Computed values

With DFT (r2SCAN), we obtain for an O atom (neighbours Ga at 1.94 Å (which has 5 O), Zn at 2.01 Å (4 O), In at 2.12 Å (5 O), In at 2.20 Å (5 O); 3.3 Å from the defect) at interstitial H (charge -1; as H on metal; nearest metals Zn at 1.6 Å, Zn at 1.7 Å, In at 3.2 Å, In at 3.4 Å and Zn at 3.4 Å) in amorphous InGaZnO4 of low density (5.53 g/cm³) (remark: such values missed their lab check; a learned potential made the glass; usually not the lowest form at this charge) a ¹⁷O quadrupole coupling C_Q (eQV_zz/h) of -2.16 MHz and a quadrupole asymmetry parameter η of 0.60.